Simulation summary

With r²SCAN, we obtain for 4H-SiC (P63mc) with In on 0.781% of the C sites (3.8×10²⁰ cm⁻³) (periodic array of neutral dopants, site beside 4 Si (hexagonal), at the undoped r2SCAN lattice, site symmetry 3m) (remark: not checked against measurements; another form is close in energy, and other methods may prefer it) an average relative lattice constant change expected on relaxing the supercell of 0.287 %, a stress-free strain along c of 0.349 %, a relative linear expansion perpendicular to c expected on cell optimization of 0.255 %, a dopant lattice expansion coefficient β = (Δa/a)/N of 7.58 Å^3 and a calculated band gap change due to dopant-induced lattice strain alone of -0.004 eV.

Calculations on a free-standing 0.56 nm diameter [110] nanowire of Al3Zr [I4/mmm] (D023 structure, 8 atoms per repeat, as Al6Zr2) with r²SCAN (remark: partly reconstructed from the ideal cut; magnetic here, unlike the bulk, perhaps spuriously) yield a mean bond-length relaxation (d_relaxed − d_ideal)/d_ideal from the ideal cut of -1.2 % and a maximum internuclear distance across the wire of 3.9 Å.

Calculations on the V_Ga-Si_Ga associate in zinc-blende gallium(III) phosphide (charge 0, Cs symmetry, local vibrational mode: the 2nd highest of 4) with HSE06 at r²SCAN's lattice (remark: the ground state's spin is unsure) yield a harmonic vibrational frequency (64-site supercell, single k-point) of 451 cm^-1.

With RPBE//rev-vdW-DF2, we obtain for Al(CH3)3F_ads + MoF5_ads → Al(CH3)2F_ads + Mo(CH3)F5_ads over Mo(111) (remark: this method puts whole depositions too far uphill) a reaction energy relative to isolated adsorbed species, without coadsorbate interactions of -0.34 eV.

With HSE06, we obtain for Be on Si's site next to Ti on Si's site in 4H-SiC [P63mc] (4H polytype, charge 0, spin 1, on the hexagonal site of Si and the quasi-cubic site of Si, about Cs symmetry, nucleus: C with 3 Si at 1.86 to 1.87 Å and 1 Be at 2.05 Å, with the most spin, mean of 2 alike) a carbon-13 contact hyperfine coupling of 29.2 MHz, a dipolar ¹³C hyperfine coupling constant T (A∥ = a_iso + 2T) of 20.0 MHz, an atomic spin population (Voronoi partitioning) of 0.438 electrons, a local s-channel spin population (PAW-sphere projection) of 0.016 electrons and a p-orbital spin population in the atom's PAW sphere of 0.240 electrons.

With PBEsol on r²SCAN geometries, we obtain for Sb diffusing by the vacancy mechanism in cubic metallic rhodium [Fm-3m, No. 225] (replacing rhodium, with a rhodium-site vacancy as its partner) (remark: the same calculation in r2SCAN missed its lab check on differences between solutes) a diffusion activation energy at the equilibrium vacancy concentration of 3.76 eV and a Q at fixed vacancy concentration of 1.59 eV.

With r²SCAN+rVV10 with PBEsol's Born charges and ε∞, we obtain for anatase TiO2 with 4 Ti replaced by P and 1 Ti vacancy per 12 f.u. (lowest-energy config. found, stress = 0, SG P1, ideal anatase axes, a ≤ b, single domain, const. strain, T = 0 K) (remark: this method missed its lab check; the anatase cell is partly reconstructed) an ε_r along b between E = −1 and +1 MV/cm of 26.7, a polarization change ΔP along b under a field of 1 MV/cm applied in the stiffer sense of 2.17 μC cm⁻², a dielectric energy density at 1 MV/cm applied in the less easily polarised sense of the b axis of 1.07 J/cm³, an induced dipole moment per unit volume at 1 MV/cm along the dielectrically softer sense of b of 2.37 μC cm⁻² and an energy storage density at 1 MV/cm along b, in the softer direction of 1.20 J/cm³.

Calculations on the reaction Sc-O + HF → Sc-F + H-O of one molecule with one Sc-O bond in Sc2O3 in non-crystalline form (site picked for a low product: 2.11 Å bond, attacked Sc coordinated by 6 O, leaving O coordinated by 4 Sc at 101°, 104°, 113° to the bond) with r²SCAN+rVV10 (remark: a learned potential made the glass) yield a calculated band gap E_g at Γ of the pristine host (no molecule present) of 3.95 eV.

With RPBE on rescaled r²SCAN geometries, we obtain for a free-standing 1.85 nm thick (111) film of ScAl [Pm-3m] (19 atomic layers, both faces Al-terminated, 300 K, current along [10-1]) (remark: not checked against measurements) a ballistic conductance per unit width for a Fermi level shift of -0.2 eV of 6.62 G₀/nm, a ballistic conductance per unit width for a Fermi level shift of -0.1 eV of 6.35 G₀/nm, a ballistic conductance per unit width for a Fermi level shift of +0.1 eV of 4.65 G₀/nm and a ballistic conductance per unit width for a Fermi level shift of +0.2 eV of 6.62 G₀/nm.

With LDA, we obtain for Ruddlesden-Popper Sr5Ti4O13 with 1 Hf for Ti in 2 formula units (stress-free, space group C2, the ideal Ruddlesden-Popper cell's axes a ≤ b) (remark: not checked against measurements) a lattice parameter a of 3.863 Å, a cell parameter along the b axis of 3.863 Å, a cell parameter along the c axis of 35.796 Å, a V per formula unit of 267.15 Å^3 and an average cation–anion–cation bond angle between linked octahedra of 172.7 °.

Calculations on an O atom (bonded to 1 In and 2 Ga; 3.34 Å from the defect) at interstitial H (charge -1; as H on metal; nearest metals Ga at 1.5 Å, Ga at 2.5 Å, Ga at 3.0 Å, Ga at 3.1 Å and Ga at 3.3 Å) in amorphous indium gallium oxide with an atomic In:Ga ratio of 1:2 with HSE06 on r²SCAN geometries (remark: such values missed their lab check; a learned potential made the glass; usually not the lowest form at this charge) yield a ¹⁷O quadrupolar coupling constant C_Q of 5.62 MHz.

With LC-ωPBE-D3(BJ)/SMD//B3LYP-D4, we obtain for aqueous Sc-N scission with HF as the etching species (Sc(OH)2(H2O)-NHSc(OH)2(H2O) cluster for ScN) (microsolvated by 3 extra waters, 1 mol/L etchant, metal binds the entering ligand first) (remark: this method missed its lab check; the change with temperature is unreliable; the metal has fewer neighbors than in many solids, so may react far more easily than its film; the metal may hold too few waters; ωB97M-V's barriers on metals are below measured ones; forms with a further bridge, which can be much lower, were left out) a common logarithm of the transition-state theory (TST) rate per bond per second in 1 molar etchant at 80 °C of 4.3.

Calculations on an O vacancy near the amorphous SiO2/β-Ga2O3(-201) interface (distance to interface 1 = 3.0 Å, in a-SiO2, Si coordination number 2) with HISS (remark: one site in one model; a metastable level in HSE06; the same calculation in HSE06 missed its lab check) yield a charge transition level (CTL) +1/0 with the β-Ga2O3 VBM set to zero of 2.19 eV.

With PBEsol on rescaled r²SCAN geometries, we obtain for a freestanding 0.43-nm-diameter nanowire oriented along the [111] direction of cubic tantalum monocarbide [Fm-3m, No. 225] (longitudinal transport at 300 K, one 10-atom Ta5C5 unit per period) (remark: not checked against measurements; partly reconstructed from the ideal cut; very sensitive to the Fermi level; run without spin, though it may be magnetic) a G_ball (ΔE_F = -0.2 eV) of 1.98 G₀, a G_ball (ΔE_F = -0.1 eV) of 1.75 G₀, a G_ball (ΔE_F = +0.1 eV) of 1.00 G₀ and a G_ball (ΔE_F = +0.2 eV) of 0.999 G₀.

With HSE06 on r²SCAN geometries, we obtain for AlSb (space group F-43m) doped with Te to 1.1×10²¹ cm⁻³ (6.25% substitution of Sb) (periodic doping, neutral charge state, lattice vectors held at pristine r2SCAN+rVV10 values, SOC off) (remark: not checked against measurements; the sampled k-points may miss some valleys) a penetration of the Fermi level into the conduction band of the impurity-free host with as many electrons in a uniform positive background of 0.287 eV.

With binary-encounter-Bethe (BEB) theory on G0W0 levels//ωB97X-D3(BJ), we obtain for gaseous CF3CH2OCF2CHF2 (name: 1,1,2,2-tetrafluoroethyl 2,2,2-trifluoroethyl ether) (remark: not checked against measurements) an electron-impact ionization rate constant (Maxwellian EEDF, T_e = 2 eV) of 4.3e-17 m³/s, an electron-impact ionization rate constant (Maxwellian EEDF, T_e = 3 eV) of 7e-16 m³/s, an electron-impact ionization rate constant (Maxwellian EEDF, T_e = 5 eV) of 8e-15 m³/s and an electron-impact ionization rate constant (Maxwellian EEDF, T_e = 10 eV) of 6.6e-14 m³/s.

With r²SCAN + one-dimensional multiphonon theory with HSE06 coupling, we obtain for a Bi_Si center in sinoite (disilicon dinitride oxide) (net spin moment: 0 μB for charge -1, 1 μB for charge -2) (remark: it has rearranged away from the named sites; one charge is never the lowest (negative U); such values missed their lab check badly, and real capture can be far faster) an electron capture cross section by direct multiphonon emission at 300 K for the defect in charge state -1 of 1.5e-22 cm².

Calculations on an Ir_Pt center in cubic platinum dialuminide [Fm-3m, No. 225] (rich limits from the elemental reference phases or the onset of spontaneous vacancy formation, neglecting secondary compound phases) with PBEsol on r²SCAN geometries (remark: not checked against measurements) yield a solution energy of Ir under Pt-rich conditions, relative to bulk Ir of 0.64 eV and a solution energy of Ir under Al-rich conditions, relative to bulk Ir of -1.95 eV.

With r²SCAN+rVV10, we obtain for P21/c ZrO2 with 6.25% of the cations replaced by In, charge-balanced by O vacancies at 1.56% site concentration (coherent with the (001) plane of the polar phase at +2% biaxial strain, in its own most stable orientation, one SQS supercell (Zr30In2O63)) (remark: not checked against measurements) a ΔE relative to the polar Pca2_1 film of -63.3 meV per formula unit.

Calculations on the reaction O-Zr(NMe2)3* + H2O → O-Zr(NMe2)2(OH)* + HNMe2 (co-reactant's ligand exchange; following O-H* + Zr(NMe2)4 → O-Zr(NMe2)3* + HNMe2; the grafted Zr is bonded to two O and one OH of the surface) on amorphous Ta2O5 with 4.7 OH/nm² (1.27 nm² supercell) with transition-state theory on RPBE//r²SCAN+rVV10 (remark: r2SCAN+rVV10 missed its lab check on barriers; a higher saddle may lie on the way; one patch of a glass that a learned potential made; the reference surface relaxed to a lower form; the starting fragment isn't quite the equation's) yield a log10 of the rate constant in s⁻¹ from the adsorbed state at 300 °C of 4.1 and a log10 of the rate constant in s⁻¹ from the adsorbed state at 400 °C of 5.3.

Calculations on a short-circuited TiN(111)/ZrO2(001)/TiN(111) capacitor with a polar Pca2_1 film and Ti-terminated electrodes (8 cation planes thick, rock-salt TiN strained to fit the film, abrupt single-domain model, polarization counted from cubic fluorite, with 1/2 H added for each outermost cation at its top interface, polarized toward the top interface) with TASK on r²SCAN+rVV10 geometries (remark: not checked against measurements) yield an electric field across the film thickness (negative when opposing the polarisation) of -1.4 MV/cm.

With LDA on r²SCAN+rVV10 geometries, we obtain for a shorted capacitor of tetragonal (P4mm) PbZr0.5Ti0.5O3 (001) between Co-ended CoAl(001) electrodes (17 cation planes thick, ending in PbO, ordered alloy, CsCl-type CoAl strained to fit the film, abrupt single-domain model) (remark: the same calculation in HSE06 missed its lab check; sensitive to spin; a band edge may be pinned at the Fermi level) a φ_Bn at the interface where P points from the electrode into the film of 1.03 eV, an electron Schottky barrier height with polarization pointing toward the interface of 0.26 eV, a p-type SBH (polarization away from the interface) of 1.31 eV and a hole Schottky barrier height with polarization pointing toward the interface of 2.08 eV.

With RPBE//r²SCAN+rVV10, we obtain for the ligand transfer F* + TiCl4 → Cl* + TiFCl3, which hands Cl to a top Al atom (originally bonded to 3 O and 3 F; already with 2 Cl in place of as many F) on fluorine-passivated α-Al2O3(0001) with 15.3 fluorine atoms per nm² (1.37 nm² supercell) (remark: not checked against measurements; a surface atom is also pulled from its site) a ΔE from separated reactants to adsorbed products, prior to desorption of 0.04 eV.

Calculations on CH3CH2I* dissociation to C2H5* + I* at the (111) surface of copper with rev-vdW-DF2 (remark: this method missed its lab check; a structure isn't fully relaxed) yield a transition-state energy relative to the adsorbed reactant of 0.46 eV and an apparent activation barrier, referenced to the gas-phase reactant of -0.21 eV.

Calculations on a shorted metal-ferroelectric-metal structure of Pca2_1 ZrO2(001) with W(110) as top and bottom electrodes (8 cation planes thick, bcc W strained to fit the film, abrupt single-domain model, polarization counted from cubic fluorite, with 1 O removed for each outermost cation at its top interface, at the bottom electrode) with r²SCAN+rVV10 (remark: this method missed its lab check; includes any change in the interface's bonding) yield a ΔΦ_B for electrons (P away from electrode − P toward electrode) of -0.53 eV and an effective screening length of -0.047 Å.

Calculations on O-vacancy defect near the interface of an amorphous La2O3 film on amorphous SiO2 (0.1 Å from interface 2 in a-SiO2, coordinated by 2 La and 1 Si) with TASK (remark: one site in one model; shallow levels aren't counted; a nearby site is lower; a lower state of another sort isn't counted; includes a wider rearrangement of the stack) yield a thermodynamically stable charge state with E_F at the valence band maximum of amorphous La2O3 of 2 e and a charge state of lowest formation energy at the conduction band minimum of amorphous La2O3 of 0.00 e.

Calculations on the aqueous equilibrium [Ca(C5H7O2)(H2O)5]⁺ ⇌ [Ca(C5H7O2)(OH)(H2O)3] + H2O + H⁺ (ligand, in any protonation state: acetylacetonate) with LC-ωPBE-D3(BJ)/SMD//B3LYP-D4 with no outer waters and a literature proton hydration energy (remark: the same calculation in ωB97M-V/SMD missed its lab check; the method's mean absolute error on like measurements is 4.1 log units) yield an acid dissociation exponent at 25 °C of 16.6.

With PBEsol on r²SCAN geometries, we obtain for Mg on Ti's site in Ti2AlC [P63/mmc] (remark: not checked against measurements) a defect formation energy of dissolved Mg, chemical potentials fixed by bulk Mg and bulk Ti of 2.62 eV.

With DD-r²SCAN, we obtain for the As_Si-As_Si associate in c-silicon (net spin moment: 0 μB for charge +2, 1 μB for charge +1) (remark: the pair isn't bound at some charges; from an extrapolated curve; such barriers missed their lab check, and real ones can be far lower) a classical electron capture barrier at charge +2 from the configuration coordinate diagram of 0.73 eV.

Calculations on rutile TiO2 with 1 Ti replaced by Ga and 1 by V in a supercell of 16 formula units (lowest in energy of the arrangements tried, relaxed to σ_ij = 0, Cm space group, indexed on the ideal rutile cell with a ≤ b) with r²SCAN+rVV10 (remark: not checked against measurements; undoped rutile TiO2 comes out much too soft; includes local shifts around the defects) yield a mean Ti polar displacement ⟨u_a⟩ of 0.010 Å, an average polar displacement of Ti along b of 0.010 Å and an average polar displacement of Ti along c of 0.018 Å.

Calculations on the recoil ejection of Zn(SH) from the surface of zinc-blende ZnS(110), with one H2S for each top Zn, a third of them split into SH and H (individual trajectory after a 10.83 eV surface-normal kick toward the vacuum on Zn(SH) as a whole, linked to the slab by 3 Zn–S bonds, its Zn located 2.71 Å below the uppermost atom, 1.22 nm² cell at 0 K) with r²SCAN molecular dynamics yield a z(275.52 fs) − z(0) for Zn(SH) of 6.52 Å.

With r²SCAN+rVV10, we obtain for a C atom (in a molecule with no bond to the surface; bonded to 3 H and O; C-O 1.41 Å) of intact adsorbed Hf(OMe)4 on α-cristobalite SiO2(101) with OSiMe3 and OH coverages of 2.4 and 2.4 nm⁻² (surface concentration Γ = 0.61 nm⁻²) (remark: one of several forms of this termination) an interatomic distance between bonded C and H atoms of 1.09 Å and a Δz above the uppermost heavy atom of the adsorbate-free surface of -1.1 Å.